compound & case & theory & remark & result \\
\hline
reaction Ta((CH3)3CN)(N(CH3)2)(NH3)* → Ta((CH3)3CN)(N(CH3)2)(NH2)* + H* on N-terminated ε-TaN(10-11) & - & optB88-vdW//rev-vdW-DF2 & the same calculation in rev-vdW-DF2 missed its lab check & barrier height from the adsorbed reactant to the transition state 0.58 eV \\
reaction Rh(CH2CHCHCH2)(Cp)* → Rh(Cp)* + CH2CHCHCH2* on Rh(211) precovered with 1.7 (Cp) per nm² & slab area 1.78 × 10⁻¹⁴ cm² per cell & r2SCAN+rVV10//rev-vdW-DF2 & the same calculation in rev-vdW-DF2 missed its lab check on clean surfaces' barriers; the layer rearranges into a higher form than its reference, and a lower one may exist; the search may have missed a lower arrangement of the layer; the slab's lower magnetic state isn't used & barrier height from the adsorbed reactant to the transition state 0.36 eV; transition-state energy referenced to the vapor-phase reactant -2.97 eV; difference in gas-referenced transition-state energy between the covered and clean surfaces (covered − clean) 1.33 eV \\
reaction Al(acac)Cl* → Al(acac)* + Cl* on Al/Cu-terminated η2-CuAl(001) (axes b < c < a) & acac: acetylacetonate & optB88-vdW//rev-vdW-DF2 & the same calculation in rev-vdW-DF2 missed its lab check & barrier height from the adsorbed reactant to the transition state 0.62 eV \\
Cl atom transfer from adsorbed AlHCl to the Al-terminated NiAl(100) surface, leaving AlH* & - & optB88-vdW//rev-vdW-DF2 & the same calculation in rev-vdW-DF2 missed its lab check; an earlier saddle may be higher & barrier height from the adsorbed reactant to the transition state 0.24 eV \\